Computed values

- O(2×1)/Mo(110) with threefold-hollow adsorption at θ_O = 0.5, surface Mo atom (bonded to 2 O and 10 Mo, and to N of the adsorbate; 1.1 Å below the adsorbate-free surface's top heavy atom) beside intact adsorbed Sn(NMe2)4, surface coverage 0.89 nm⁻²: r2SCAN on r2SCAN+rVV10 geometries Bader charge of Mo (ground state) 0.66 e, Bader charge of Mo (with the core hole, counting its charge) 0.20 e